{"formula": "RhTe", "sg": "P63/mmc", "xc": "r2SCAN", "average DOS within approximately ±0.2 eV of the Fermi level [states/eV per atom]": 0.606}
{"formula": "monoclinic ordered IrGe0.5Si0.5", "sg": "P2_1", "case": "+1.5% biaxial strain in the (001) plane", "xc": "PBE", "remark": "doubtful", "average DOS within approximately ±0.2 eV of the Fermi level [states/eV per atom]": 0.128}
{"formula": "orthorhombic Au1 Pd1 Sn8", "sg": "C222", "case": "-1% biaxial strain in the (001) plane", "xc": "AM05", "remark": "doubtful: the k-mesh, or the interpolation on it, may be too coarse", "average DOS within approximately ±0.2 eV of the Fermi level [states/eV per atom]": 0.369}
{"formula": "rhombohedral Ge2 Nb1 Ti1", "sg": "R-3m", "xc": "r2SCAN", "average DOS within approximately ±0.2 eV of the Fermi level [states/eV per atom]": 0.604, "⟨vF⟩ [10⁵ m/s]": 3.632}
{"formula": "Sn2HgSeTe2", "sg": "P3m1", "xc": "PBEsol", "average DOS within approximately ±0.2 eV of the Fermi level [states/eV per atom]": 0.426}
{"formula": "tetragonal Al2 Mo1", "sg": "I4/mmm", "xc": "vdW-DF-C09", "average DOS within approximately ±0.2 eV of the Fermi level [states/eV per atom]": 0.940, "⟨vF⟩ [10⁵ m/s]": 3.018}
{"formula": "Ga2SSeTe", "case": "sheet, on the lattice of Sb2SSeTe", "xc": "LDA", "average DOS within approximately ±0.2 eV of the Fermi level [states/eV per atom]": 0.509}
{"formula": "orthorhombic Co1 Cu1 Fe1 Pd1", "sg": "Pmmm", "xc": "PBE", "average DOS within approximately ±0.2 eV of the Fermi level [states/eV per atom]": 0.799, "⟨vF⟩ [10⁵ m/s]": 2.878, "spin polarization near the Fermi level [%]": -60.72, "highest spin magnetic moment among all atomic sites [μ_B]": 2.947}
{"formula": "trigonal C2 Ge1 Si2 Sn1", "sg": "P3m1", "xc": "LDA", "average DOS within approximately ±0.2 eV of the Fermi level [states/eV per atom]": 0.323}
{"formula": "hexagonal Fe1 Ge1 Mn1", "sg": "P6_3/mmc", "case": "+6.75% shear strain between [1-100] and [0001]", "xc": "PBEsol", "average DOS within approximately ±0.2 eV of the Fermi level [states/eV per atom]": 0.790, "spin polarization near the Fermi level [%]": 2.31, "highest spin magnetic moment among all atomic sites [μ_B]": 2.197, "strain-induced change in total energy [meV/atom]": 6.510, "stress in shear [GPa]": 2.526}
{"formula": "monoclinic As4 K1 Rb1 Re4", "sg": "C2/m", "case": "+1% biaxial strain in the (010) plane", "xc": "PBE", "average DOS within approximately ±0.2 eV of the Fermi level [states/eV per atom]": 0.495}
{"formula": "trigonal ordered Ta0.25Nb0.75N", "sg": "P3m1", "case": "at 9 GPa", "xc": "PW91", "average DOS within approximately ±0.2 eV of the Fermi level [states/eV per atom]": 0.519}
{"formula": "orthorhombic Nb1 Si4 Ti1", "sg": "F222", "case": "+1.5% biaxial strain in the (100) plane, other dimensions held", "xc": "PBEsol", "average DOS within approximately ±0.2 eV of the Fermi level [states/eV per atom]": 0.276, "strain-induced change in total energy [meV/atom]": 8.054, "mean in-plane normal stress in the tension-positive convention [GPa]": 6.132}
{"formula": "antiperovskite Fe3AlC", "case": "-0.75% uniaxial strain along [001]", "xc": "PBE", "average DOS within approximately ±0.2 eV of the Fermi level [states/eV per atom]": 1.021, "spin polarization near the Fermi level [%]": -46.08, "highest spin magnetic moment among all atomic sites [μ_B]": 0.993}
{"formula": "CeHf3Si4", "sg": "Pm", "xc": "r2SCAN", "remark": "doubtful", "average DOS within approximately ±0.2 eV of the Fermi level [states/eV per atom]": 0.569}
{"formula": "cubic Ni", "sg": "Fm-3m", "xc": "PBE", "average DOS within approximately ±0.2 eV of the Fermi level [states/eV per atom]": 1.706, "⟨vF⟩ [10⁵ m/s]": 2.814, "spin polarization near the Fermi level [%]": -79.73, "GH [GPa]": 96.75, "aggregate Young's modulus Y (VRH) [GPa]": 250.1, "second-order elastic constant C11 [GPa]": 281.0, "lab value": "shear modulus 76 GPa (electroformed), Young's modulus 206 GPa (293 K), C11 251 GPa (fcc, single crystal)"}
{"formula": "Sr2AlBiO6", "sg": "P4/mmm", "xc": "PBE", "remark": "doubtful", "average DOS within approximately ±0.2 eV of the Fermi level [states/eV per atom]": 0.158}
{"formula": "FeS", "case": "sheet, +1.5% uniaxial strain in its plane, at right angles to a shortest lattice vector, other dimensions held", "xc": "LDA", "average DOS within approximately ±0.2 eV of the Fermi level [states/eV per atom]": 0.479, "strain-induced change in total energy [meV/atom]": 1.415, "uniaxial stress (tension positive) [N/m]": 1.190}
{"formula": "tetragonal Ba1 Ir1 O4 Sr1", "sg": "I4mm", "case": "+3% shear strain between [110] and [001]", "xc": "PBEsol", "average DOS within approximately ±0.2 eV of the Fermi level [states/eV per atom]": 0.533, "strain-induced change in total energy [meV/atom]": 2.113, "stress in shear [GPa]": 1.570}
{"formula": "hexagonal Al2 I1 N1", "sg": "P-6m2", "xc": "SCAN", "average DOS within approximately ±0.2 eV of the Fermi level [states/eV per atom]": 0.154}
{"formula": "monoclinic Ge1 Ni1 Si1 Ti1", "sg": "Pm", "case": "+3% uniaxial strain along [100]", "xc": "PBEsol", "average DOS within approximately ±0.2 eV of the Fermi level [states/eV per atom]": 0.573, "strain-induced change in total energy [meV/atom]": 6.041, "stress along the uniaxial loading direction (positive for tension) [GPa]": 4.895}
{"formula": "tetragonal Br1 Co2 N1", "sg": "P-4m2", "case": "on the lattice of Co2NCl", "xc": "PBEsol", "remark": "doubtful", "average DOS within approximately ±0.2 eV of the Fermi level [states/eV per atom]": 0.466}
{"formula": "MnFePd6", "sg": "Fm-3m", "case": "on the lattice of MnFeNi6", "xc": "PBEsol", "average DOS within approximately ±0.2 eV of the Fermi level [states/eV per atom]": 0.857, "highest spin magnetic moment among all atomic sites [μ_B]": 3.205}
{"formula": "Pd3PtGe2Si2", "sg": "Pm", "xc": "LDA", "average DOS within approximately ±0.2 eV of the Fermi level [states/eV per atom]": 0.302}